Simulation summary

Calculations on a surface Si atom (bonded to H and 2 Si, and to P of the adsorbate; 1.5 Å below the adsorbate-free surface's top heavy atom) beside reacted PCl3 (split into Cl2P (on Si) and Cl (on Si)) on Si(100)-(2×1) slab with one OH at the same end of every dimer in a row and one H at the opposite end (surface coverage 0.85 nm⁻²) with PBEsol ΔSCF on r2SCAN+rVV10 geometries (remark: its lab check passed, but had no case like this; the surface is metastable, as it has a lower form; other products may be lower) yield a Si 2p3/2 binding energy (referenced to the vacuum level of the adsorbate-free surface, calibrated to one measured line) of 104.11 eV and a Si 2p3/2 BE shift from the substrate signal of 0.40 eV.

Calculations on a surface Si atom (bonded to 4 N, and to N of the adsorbate; 1.5 Å below the adsorbate-free surface's top heavy atom) beside intact adsorbed NH3 on a-Si3N4 carrying 4.3 F and 4.3 NH per square nanometre (surface coverage 0.86 nm⁻²) with PBEsol ΔSCF on r2SCAN+rVV10 geometries (remark: its lab check passed, but had no case like this; one small patch, and a learned potential made the glass; the surface is metastable, as it has a lower form) yield a Si 2p3/2 binding energy (referenced to the vacuum level of the adsorbate-free surface, calibrated to one measured line) of 107.01 eV and a Si 2p3/2 BE shift from the substrate signal of 0.15 eV.

Calculations on a surface Si atom (bonded to O and 2 C, and to S of the adsorbate; 1.4 Å below the adsorbate-free surface's top heavy atom) beside reacted atomic S (turned into CH3S (with CH3 from the slab, on Si)) on α-cristobalite SiO2 (101) with a trimethylsiloxy grafting density of 2.4 nm⁻² and a surface OH density of 2.4 nm⁻² (surface coverage 0.61 nm⁻²) with PBEsol ΔSCF on r2SCAN+rVV10 geometries (remark: its lab check passed, but had no case like this; one of several forms of this termination; other products may be lower) yield a Si 2p3/2 binding energy (referenced to the vacuum level of the adsorbate-free surface, calibrated to one measured line) of 105.91 eV and a Si 2p3/2 BE shift from the substrate signal of -1.67 eV.